First-principles data

Within DFT (r2SCAN), W at the symmetric (11$\bar{2}$4)[1$\bar{1}$00] tilt GB in Ru (hcp) (solute in place of Ru, solute density per area 3.1 nm⁻²) is found to have a shortest W–Ru interatomic distance of 2.60 Å, a Bader charge on the tungsten solute of 0.89 e and a dilation normal to the GB plane relative to the clean GB of 0.02 Å. Within r²SCAN+rVV10, initially clean amorphous HfO$_{2}$ after adsorption of 7.5 HBr/nm² (A = 1.20 nm² per surface cell) (remark: a rebuilt layer, which a real surface needn't reach; one patch of a glass that a learned potential made) is found to have a Bader charge state (average net charge) of newly added H attached to 1 O of 0.62 e and a mean length of the H-O bonds formed by added H with O coordination number 1 of 0.984 Å.